Computed values

r²SCAN+rVV10 run on O vacancy with added N near the interface of amorphous HfO2 on monolayer WSe2, at a depth of 2.0 Å in amorphous HfO2 from interface 1 (remark: one site in one model; shallow levels aren't counted) finished: stable net charge for a Fermi energy anywhere between the band edges of the WSe2 monolayer = -1 e